First-principles data

formula, space group, system, functional, total magnetic moment per atom [μB per atom]
orthorhombic nickel metavanadate, "Amm2, no. 38", "(010) surface, 5.3 Å thick film", PBEsol, 0.22